First-principles data

Calculations on Hf2Cu on N-terminated diamond(110) with r²SCAN yield an interface energy per unit area of 3.87 J/m2.